First-principles data

With r2SCAN+rVV10, we obtain for the R-3m PtCoO2(0001)/P63/mcm Ti5Si3(0001) interface a work of interfacial separation of 6.78 J/m2, a shortest interfacial contact distance of 2.38 Å and a contact potential difference Φ(PtCoO2) − Φ(Ti5Si3) of 2.04 eV.

Calculations on I4/mmm HfH2(101) on I4/mcm KInTe2(100) with r2SCAN+rVV10 (remark: this method failed a lab check: work of separation) yield a work of interfacial separation of 0.67 J/m2.

Calculations on the P63/mmc WS2(0001)/Fm-3m PbS(111) interface with r2SCAN+rVV10 yield a work of interfacial separation of 0.24 J/m2, a shortest interfacial contact distance of 3.29 Å and an interface dipole potential of 0.26 eV.

Calculations on the Ba(110)–N-terminated ε-Fe2N-structured Ta2N(−12−11) interface with r2SCAN+rVV10 yield a work of separation (WoS) of 1.59 J/m2, a W_ad (capped at 2γ_metal) of 0.80 J/m2, a contact angle of 0 ° and an interfacial separation of 1.79 Å.

Calculations on the Im-3m W(110)/Pnma HfSi(110) interface with r2SCAN+rVV10 yield a work of interfacial separation of 4.08 J/m2, a shortest interfacial contact distance of 2.46 Å and a contact potential difference Φ(W) − Φ(HfSi) of 0.98 eV.

With r2SCAN+rVV10, we obtain for the I4/mcm CuAl2(110)/P63/mmc MoTe2(0001) interface (remark: this method failed a lab check: work of separation) a work of interfacial separation of 0.52 J/m2.

Calculations on the Zn(0001)–β-NaFeO2-structured MgSiN2(100) interface with r2SCAN+rVV10 (remark: this method failed its lab check) yield a work of separation (WoS) of 1.40 J/m2 and a contact angle of 0 °.

With r2SCAN+rVV10, we obtain for the F-43m ZnS(110)/I-42d AgGaTe2(101) interface a work of interfacial separation of 0.29 J/m2, a shortest interfacial contact distance of 2.59 Å and an interface dipole potential of 0.01 eV.

With r2SCAN+rVV10, we obtain for Ti(0001) on NaF(001) (rock salt structure) (remark: this method failed a lab check: a work of adhesion's change between two substrates) a work of separation (WoS) of 0.71 J/m2, a W_ad (capped at 2γ_metal) of 0.71 J/m2 and a contact angle of 135 °.

With r2SCAN+rVV10, we obtain for Pm-3m VRh3(100) on P42/nmc ZrO2(001) (remark: this method failed a lab check: work of separation) a work of interfacial separation of 2.79 J/m2.

With r2SCAN+rVV10, we obtain for the Rh(001)–wurtzite-structured AlN(11−20) interface (remark: this method failed its lab check) a work of separation (WoS) of 2.85 J/m2, a W_ad (capped at 2γ_metal) of 2.85 J/m2 and a contact angle of 94 °.

Calculations on the P-62m TaN(10-11)/Fm-3m LaH2(111) interface with r2SCAN+rVV10 yield a work of interfacial separation of 2.06 J/m2, a shortest interfacial contact distance of 1.88 Å and a contact potential difference Φ(TaN) − Φ(LaH2) of 1.48 eV.